r2SCAN gives CePd6O8 (Immm, No. 71) an E_form of -1.15 eV atom⁻¹.

r2SCAN+D4 predicts that NbSe2I2 (C2/m, No. 12) has a crystal density of 5.43 g cm⁻³ and an energy relative to competing phases of -25 meV/atom.

r2SCAN gives Ba2MgSb2O8 (C2/m, No. 12) a crystal density of 5.46 g cm⁻³, an energy relative to competing phases of 90 meV/atom and an atomization energy per atom of 4.90 eV atom⁻¹.

r2SCAN predicts that the (110) surface plane of TlInSe2 (thallium indium diselenide) (Fd-3m, No. 227) has a surface energy σ of 0.24 J/m^2.